formula	symmetry	system	method	remark	surface energy per unit area [J/m^2]	observed
rhombohedral MgAl<sub>2</sub>N<sub>2</sub>	#166	(11-20) slab, 6.1 Å film	DFT-LDA	doubtful: it includes the strain energy of another functional's geometry	2.15	-
cubic iron	#225	(110) slab, 4.8 Å film	MEAM (force field)	-	2.34	Fe (δ, Im-3m): mean surface energy = 2.08 J/m² (polycrystal)
rhombohedral ordered Cs<sub>0.5</sub>Na<sub>0.5</sub>F	#166	(11-20) slab, 9.5 Å film	PET-MAD-S 1.6+D3(BJ) (machine-learned potential)	-	0.34	-
trigonal Re<sub>2</sub>Cr	#164	(0001) slab, 13.1 Å film	DFT (PBEsol)	doubtful: it includes the strain energy of another functional's geometry	2.64	-
TiTaCN	R3m	(11-20) surface, 6.1 Å film	r2SCAN meta-GGA	-	3.21	-
monoclinic titanium monoxide	-	(010) slab, 6.1 Å film	MACE-MPA-0 (machine-learned potential)	-	0.99	-
orthorhombic potassium trisulfide	#36	(100) slab, 14.7 Å film	DFT (PBE)	-	0.22	-
alpha-PbO2-type SnO2	Pbcn	(100) surface, 4.8 Å film	DFT (PBE)	-	1.39	-
half-Heusler LuNiSb	-	(110) slab, 6.6 Å film	optB88-vdW	doubtful: it includes the strain energy of another functional's geometry	1.43	-
hcp Ru	P63/mmc	(10-10) surface, 9.3 Å film	PET-OMat-S (machine-learned potential)	-	2.84	-
FeVSi2	P21	(100) surface, 9.1 Å film	PET-OMat-S (machine-learned potential)	-	2.20	-
Ga5P2As3	R3m	(11-20) surface, 4.0 Å film	PET-OMAD-S (machine-learned potential)	-	0.61	-
trigonal Ga<sub>2</sub>InSb<sub>3</sub>	#156	(11-20) slab, 8.8 Å film	DFT (PBEsol)	-	0.47	-
orthorhombic ordered Ta<sub>0.5</sub>Nb<sub>0.5</sub>As<sub>0.5</sub>P<sub>0.5</sub>	#44	(010) slab, 5.1 Å film	DFT (PBEsol)	-	2.85	-
NaCl-type lutetium bismuthide	-	(001) slab, 6.1 Å film	DFT-LDA	doubtful: it includes the strain energy of another functional's geometry	0.66	-
BaSrO2	R-3m	(11-20) surface, 9.6 Å film	r2SCAN meta-GGA	-	1.08	-
orthorhombic zirconium monogermanide	#62	(010) slab, 7.9 Å film	AM05	doubtful: it includes the strain energy of another functional's geometry	1.68	-
rhombohedral ordered In<sub>0.5</sub>Ga<sub>0.5</sub>P<sub>0.5</sub>As<sub>0.5</sub>	#160	(11-20) slab, 6.2 Å film	revPBE+D3(BJ)	doubtful: it includes the strain energy of another functional's geometry	0.92	-
rhombohedral Hf<sub>5</sub>C<sub>2</sub>N<sub>3</sub>	#166	(100) slab, 5.6 Å film	DFT (PBE)	-	3.36	-
orthorhombic InAl<sub>2</sub>P<sub>3</sub>	#44	(010) slab, 17.8 Å film	r2SCAN meta-GGA	doubtful: it includes the strain energy of another functional's geometry	1.03	-
monoclinic HfSnS<sub>4</sub>	#7	(010) slab, 18.9 Å film	MACE-MPA-0 (machine-learned potential)	-	0.29	-
EuCd2As2	P-3m1	(0001) surface, 21.8 Å film	DFT (PBEsol)	doubtful: it includes the strain energy of another functional's geometry	0.52	-
orthorhombic MgNiF<sub>4</sub>	#65	(100) slab, 6.6 Å film	MACE-MPA-0 (machine-learned potential)	-	0.72	-
alpha-diplatinum silicide	-	(101) slab, 16.4 Å film	rev-vdW-DF2	-	1.65	-
α-bismuth	-	(11-20) slab, 4.6 Å film	DFT (PBE)	-	0.23	Bi (phase not stated): mean surface energy = 0.501 J/m² (509 to 518 K)
rhombohedral ordered In<sub>0.5</sub>Al<sub>0.5</sub>P<sub>0.5</sub>As<sub>0.5</sub>	#160	(11-20) slab, 16.3 Å film	PET-OMat-S (machine-learned potential)	-	0.48	-
hexagonal HgSbTe<sub>2</sub>	#187	(11-20) slab, 10.3 Å film	DFT (PBEsol)	doubtful: it includes the strain energy of another functional's geometry	0.00	-
dhcp palladium	-	(0001) slab, 15.8 Å film	DFT (PBEsol)	-	1.63	Pd (fcc, Fm-3m): mean surface energy = 2.1 J/m²
trigonal CaCd<sub>2</sub>As<sub>2</sub>	#164	(11-20) slab, 8.7 Å film	WC	doubtful: it includes the strain energy of another functional's geometry	0.79	-
monoclinic TiWGe<sub>2</sub>Si<sub>2</sub>	#5	(100) slab, 4.2 Å film	DFT (PBEsol)	-	1.61	-
trigonal MgBe<sub>2</sub>As<sub>2</sub>	#164	(11-20) slab, 7.5 Å film	PET-OMAD-S (machine-learned potential)	-	0.81	-
C14 Be<sub>2</sub>V	#194	(10-10) slab, 3.8 Å film	PET-MAD-S 1.6 (machine-learned potential)	-	2.93	-